Calculations on cubic NbCoCu4 (F-43m) with MACE-MPA-0 (machine-learned potential) yield a volume of 12.7 Å³ per atom.
With N12-SX, we obtain for FeAs (I41md) a net magnetic moment μ of 0.99 μ_B/atom.
With r2SCAN, we obtain for Mn8Co10NiPd (I4/mmm) (+2.4% biaxial strain in the (001) plane, other dimensions held) a net magnetic moment μ of 1.94 μ_B/atom.
Calculations on monoclinic Ti3S4Te2 (C2/m) with optB86b-vdW yield a N(E) within ~0.2 eV of E_F of 0.308 states/eV per atom.
Calculations on orthorhombic ordered Ir2Si0.5Ge0.5 (Pmn2_1) with r2SCAN yield a volume of 13.9 Å³ per atom.
Experiment gives U3O8 (alpha) a formation enthalpy of -3574.8 kJ/mol (298 K). With r2SCAN, we obtain for orthorhombic U3O8 (uranous-uranic oxide) (Cmcm) a formation energy of -3.44 eV per atom.
Calculations on monoclinic SbAs3Te6 (P2_1/m) (+3.6% biaxial strain in (001), no Poisson relaxation) with TM yield a CBM effective mass of 0.18 m_0.
With r2SCAN, we obtain for orthorhombic GeIn2S2Te2 (Pmm2) (external pressure of 0.5 GPa) a theoretical density of 5.649 g cm⁻³, an average nearest-neighbor distance of 2.571 Å and an average distance from the In site to its first coordination shell of 2.867 Å.
With PBEsol+D3(BJ), we obtain for CsAgAu2Se2 (C2/m) (C2/m order with 33% unlike pairs) (remark: doubtful: it includes the strain energy of another functional's geometry) a relative energy vs. the C2/m ordering with 67% heteroatomic pairs of 3.944 meV atom⁻¹.
With HSE06, we obtain for In7P4As3 (R3m) (R3m order with 14% unlike pairs) a volume of 26.8 Å³ per atom.
Calculations on RbNiF3 (Pm-3m) (on the lattice of KNiF3) with LAK yield a largest atomic spin magnetic moment of 1.724 μB.
With HISS, we obtain for orthorhombic Sr9Cd4Bi9 (Pbam) a N(E) within ~0.4 eV of E_F of 0.238 states/eV per atom.